First-principles data

| Crystal | Symmetry | Method | Elastic constant C13 [GPa] | Elastic constant C33 [GPa] | Elastic constant C44 [GPa] | Poisson's ratio (Hill average) | Longitudinal speed of sound in a polycrystal [km/s] | Transverse speed of sound in a polycrystal [km/s] |
|---|---|---|---|---|---|---|---|---|
| Sr2AsBr | #166 | WC | 21.68 | 42.54 | 20.83 | 0.251 | 3.698 | 2.131 |
| D022 tantalum trialuminide | - | DFT-PBEsol | 59.41 | 290.6 | 109.9 | 0.188 | 6.398 | 3.965 |